Computed values

## PtZr₂Se₆ [P3̄1m], start: r²SCAN, carriers: electrons
G0W0@r2SCAN results
smallest principal electron effective mass (G₀W₀): 0.91 mₑ
electron effective mass m* from one-shot GW along the axis of largest mass: 4.63 mₑ
assured electron DOS mass m_de from one-shot GW: 2.12 mₑ
electron Fermi-surface complexity factor from one-shot GW: 2.6
assured electron Fermi-surface complexity factor N_v*K* at the G₀W₀ level: 2.3

## SrPdO₃ [Pnma], start: r²SCAN, carriers: electrons
G0W0@r2SCAN results
smallest principal electron effective mass (G₀W₀): 1.15 mₑ
electron effective mass m* from one-shot GW along the axis of largest mass: 1.70 mₑ